Q: What does AM05 give for intermetallic Hf$_5$Mo$_4$ (space group P$\bar{3}$m1)?
A: The average DOS within approximately ±0.2 eV of the Fermi level is 1.150 states/eV per atom.

In the lab, RbF (Fm-3m) shows a band gap of 10.3 eV (rock salt, mostly low-temperature values).
Q: What does WC give for rock-salt RbF?
A: The calculated direct band gap is 5.811 eV.